When a (403)-oriented monoclinic Sc2OSe2 surface [C2/m] is calculated with r2SCAN+rVV10, the surface energy per unit area is 0.65 J m-2. We ran r2SCAN on trigonal GdAu3O6 [P-3m1] and found that its formation energy per atom is -1.11 eV/atom. We ran HSE06 on orthorhombic NaGaGeO4 [Pnma] and found that its net magnetization is 0.00 μB/atom. When the (101) surface of Ho2Ni3Si5 [Ibam] (no spin) is calculated with r2SCAN, the surface energy per unit area is 1.50 J m-2.